Simulation summary

With r2SCAN ΔSCF on r2SCAN+rVV10 geometries, we obtain for a surface Hf atom (bonded to 6 O; 0.9 Å below the adsorbate-free surface's top heavy atom) beside reacted SiH3(NiPr2) (split into C6H16NSi (on Hf and O) and H (on Hf)) on bare monoclinic HfO2(001) (coverage 0.95 per nm²) (remark: its lab check passed, but had no case like this; the surface is metastable, as it has a lower form; other products may be lower; less sure for a transition metal in a compound) a Hf 4f7/2 BE shift from the substrate signal of -0.06 eV, a Hf 4f7/2 XPS shift due to initial-state effects, measured from the substrate's own peak of -0.17 eV and a final-state term of ΔE_B(Hf 4f7/2) relative to the substrate peak of 0.11 eV.